First-principles data

Within DFT-LDA, hexagonal Ti2Ga (#194) is found to have an electronic DOS in a window of about ±0.4 eV centered on the Fermi energy of 1.073 states/eV per atom.

Within PET-OMat-S (machine-learned potential), PtNiGe2 (Pmc21) is found to have a volume per atom of 15.2 A^3/atom.

Within PET-MAD-S 1.6 (machine-learned potential), monoclinic PdNb2S3Se3 (#8) (remark: doubtful: it includes the strain energy of another functional's geometry) is found to have a heat of formation of -0.90 eV/atom.

A 2D slab of rhombohedral WS2 (2-layer-thick film) was studied in PBE+D3(BJ) (remark: doubtful), where its conduction band minimum below the vacuum level equals 3.81 eV.

As measured, bulk In2O3 (corundum type, R-3c) has a band gap of 3.0 eV (approximate). Within HSE06@PBE, rhombohedral In2O3(0001) surface (4.9 Å thick film) is found to have a theoretical electronic band gap of 2.54 eV.

In the lab, undoped Sn3N4 (γ, spinel, Fd-3m) shows a band gap of 1.55 eV. Within PBE+D3(BJ), a neutral native N interstitial (N_{i}) in β-Sn3N4 (cell size N_atoms = 28) is found to have a theoretical largest spacing between adjacent energy levels near the Fermi level of 0.414 eV and a theoretical ε(lowest unoccupied) − ε(highest occupied) of 0.000 eV.

wurtzite BeO(11-20) surface (#186) (13.5 Å thick film) was studied in DFT (PBEsol), where its mean nearest-neighbour distance equals 1.611 Å, its film thickness (nucleus to nucleus) equals 12.09 Å and its minimum nearest-neighbour distance equals 1.524 Å.

Within DFT (PBEsol), the (010) surface of In2Ga2AlP5 (Cm) (4.0 Å film) is found to have a valence band maximum below the vacuum level of 5.59 eV.

The (001) surface of tetragonal BaO2 (I4/mmm) (6.9 Å film) was studied in r²SCAN+rVV10, where its conduction band minimum below the vacuum level equals 1.72 eV.

A neutral Ga vacancy (V_{Ga}) (site 1 of 2) in trigonal In2GaN3 (#156) (cell size N_atoms = 36) was studied in DFT (PBEsol), where its average outward movement of the atoms coordinating the defect site equals 0.562 Å and its maximum host-atom displacement Δr_max equals 0.650 Å.

Within DFT (PBEsol), monoclinic In3GaN4(010) surface (#8) (6.9 Å thick film) is found to have a conduction band minimum below the vacuum level of 4.79 eV.

monoclinic KRb3Ta4O12 (#8) was studied in DFT (PBEsol), where its E_mix (ref. RbTaO3 and KTaO3, both C2/m) equals -0.307 meV atom⁻¹.